{"formula": "gaseous GeCl(OEt)", "case": "name: chloro(ethoxo)germanium", "xc": "ωB97M-V//ωB97X-D3(BJ)", "positive-ion energy change on relaxing from the neutral's geometry [eV]": -0.65, "energy of the relaxed anion relative to the anion at the neutral geometry [eV]": -0.32}
{"formula": "gaseous SiI", "case": "name: iodosilylidyne radical", "xc": "ωB97M-V//ωB97X-D3(BJ)", "positive-ion energy change on relaxing from the neutral's geometry [eV]": -0.09, "energy of the relaxed anion relative to the anion at the neutral geometry [eV]": -0.20}
{"formula": "gaseous WOF4", "case": "name: tetrafluorooxotungsten", "xc": "ωB97M-V//ωB97X-D3(BJ)", "positive-ion energy change on relaxing from the neutral's geometry [eV]": -1.26, "energy of the relaxed anion relative to the anion at the neutral geometry [eV]": -0.50}
{"formula": "gaseous Se(SH)", "case": "name: (sulfanyl)selenium", "xc": "ωB97M-V//ωB97X-D3(BJ)", "remark": "a ground state's spin is unsure", "positive-ion energy change on relaxing from the neutral's geometry [eV]": -0.02}
{"formula": "gaseous Si3Cl8", "case": "name: octachlorotrisilane", "xc": "ωB97M-V//ωB97X-D3(BJ)", "positive-ion energy change on relaxing from the neutral's geometry [eV]": -0.55, "energy of the relaxed anion relative to the anion at the neutral geometry [eV]": -1.15}
{"formula": "gaseous AlBr3(py)", "case": "name: tribromo(pyridine)aluminium", "xc": "ωB97M-V//ωB97X-D3(BJ)", "positive-ion energy change on relaxing from the neutral's geometry [eV]": -0.74, "energy of the relaxed anion relative to the anion at the neutral geometry [eV]": -0.38}
{"formula": "gaseous Zr(vinyl)4", "case": "name: tetravinylzirconium", "xc": "ωB97M-V//ωB97X-D3(BJ)", "change in cation energy upon geometry optimization from the neutral structure (cation rearranges) [eV]": -3.93}
{"formula": "gaseous Al(NCO)3", "case": "name: tris(isocyanato)aluminium", "xc": "ωB97M-V//ωB97X-D3(BJ)", "positive-ion energy change on relaxing from the neutral's geometry [eV]": -0.23, "energy of the relaxed anion relative to the anion at the neutral geometry [eV]": -1.27}
{"formula": "gaseous YCp", "case": "name: (cyclopentadienyl)yttrium", "xc": "ωB97M-V//ωB97X-D3(BJ)", "remark": "a ground state's spin is unsure", "positive-ion energy change on relaxing from the neutral's geometry [eV]": -0.06, "energy of the relaxed anion relative to the anion at the neutral geometry [eV]": -0.03}
{"formula": "gaseous Al(OEt)2", "case": "name: diethoxoaluminium", "xc": "ωB97M-V//ωB97X-D3(BJ)", "change in cation energy upon geometry optimization from the neutral structure (cation rearranges) [eV]": -1.33, "energy of the relaxed anion relative to the anion at the neutral geometry [eV]": -0.44}
{"formula": "gaseous SiMe2(OEt)2", "case": "name: diethoxydimethylsilane", "xc": "ωB97M-V//ωB97X-D3(BJ)", "positive-ion energy change on relaxing from the neutral's geometry [eV]": -0.69}
{"formula": "gaseous WCl3(OH)", "case": "name: trichloro(hydroxo)tungsten", "xc": "ωB97M-V//ωB97X-D3(BJ)", "positive-ion energy change on relaxing from the neutral's geometry [eV]": -0.48, "energy of the relaxed anion relative to the anion at the neutral geometry [eV]": -1.03}
{"formula": "gaseous SnCl3(NCO)", "case": "name: trichloro(isocyanato)tin", "xc": "ωB97M-V//ωB97X-D3(BJ)", "positive-ion energy change on relaxing from the neutral's geometry [eV]": -0.61, "energy of the relaxed anion relative to the anion at the neutral geometry [eV]": -1.35}
{"formula": "gaseous HCNH", "case": "name: iminomethyl radical", "xc": "ωB97M-V//ωB97X-D3(BJ)", "positive-ion energy change on relaxing from the neutral's geometry [eV]": -1.86}
{"formula": "gaseous GaMeBr", "case": "name: bromo(methyl)gallium", "xc": "ωB97M-V//ωB97X-D3(BJ)", "positive-ion energy change on relaxing from the neutral's geometry [eV]": -1.16, "energy of the relaxed anion relative to the anion at the neutral geometry [eV]": -0.51}
{"formula": "gaseous CuCl(PMe3)", "case": "name: chloro(trimethylphosphine)copper", "xc": "ωB97M-V//ωB97X-D3(BJ)", "positive-ion energy change on relaxing from the neutral's geometry [eV]": -0.35}